- MgV3O7 (magnesium vanadium oxide) (Pnma), (110) surface, O-terminated, with V and 2 O beneath, from the bulk band edges: HSE06 E_vac − E_VBM 7.2 eV